r2SCAN+rVV10 predicts that In36OsTe17Se18 [Cm] has a volume of 31.7 Å³/atom. r2SCAN gives SrCaHf₇O₁₆ [R3] a shear modulus of 98 GPa and a Young's modulus of 252 GPa. r2SCAN+rVV10 predicts that the (12-2) surface of CsPI3 [P21/c] (remark: perhaps lowered by a distortion) has a surface energy of 0.16 J/m2. r2SCAN gives CaSb₄Te₇ [P3̄m1] a shear modulus of 15 GPa and a Young's modulus of 37 GPa. r2SCAN predicts that the (010) surface plane of Mg₄₀Zn₇GeN₃₂ [Imm2] has a surface energy of 0.93 J/m2. RPBE predicts that the (001) surface of Mn6Ga2N [P4/mmm] (remark: relaxed again to a volume 10% smaller than its try's) has an adsorption energy of H by RPBE of -0.23 eV, an adsorption energy of N by RPBE of -0.28 eV and an adsorption energy of H less that of N by RPBE of 0.05 eV. HSE06 predicts that Ag₂₆HgF₂₇ [Fm3̄m] has a volume of 15.7 Å³/atom. r2SCAN predicts that Cr₂MnFeAl₂ [P4mm] has a bulk modulus of 99 GPa. r2SCAN+U predicts that GdMn₃V₄O₁₂ [Im3̄] has a largest atomic moment of 6.97 μB, a magnetisation of 1.52 T and a lead of parallel spins over the best other order of 1 meV per magnetic atom. r2SCAN gives Ti₅Nb₂Mo₅ [C2/m] a net moment of 0.00 μB/atom. r2SCAN+rVV10 predicts that the (102) surface of CdSiN2 [I-42d] has a surface energy of 2.28 J/m2. r2SCAN predicts that NaGaTe₂ [I4/mcm] has an electronic permittivity by r2SCAN of 8.34. r2SCAN predicts that YGaTeO₆ [P3̄1c] has an energy of formation of -2.26 eV/atom. r2SCAN+U predicts that Mn₃Al₂Si₃O₁₂ [Ia3̄d] (remark: without LO-TO splitting) has a top optical phonon of 1030 cm-1. RPBE predicts that the (110) surface plane of Nb₃Al₂C [P4₁32] has an adsorption energy of H by RPBE of -0.851 eV. HSE06+D3 predicts that InSbO4 [Cmmm] has an energy of formation of -1.59 eV/atom. RPBE predicts that the (10-10) surface of KMo3Se3 [P63/m] has an adsorption energy of whole CO2 in RPBE of -0.15 eV. r2SCAN+rVV10 gives the (110) surface plane of I₃Br [P1̄] a surface energy of 0.18 J/m2. r2SCAN predicts that Zr₃Rh₄Ga₈ [Fm3̄m] has an energy of formation of -0.72 eV/atom. r2SCAN predicts that the (101̄) surface plane of Bi₇Ta₃O₁₈ [P1] has a surface energy of 0.66 J/m2.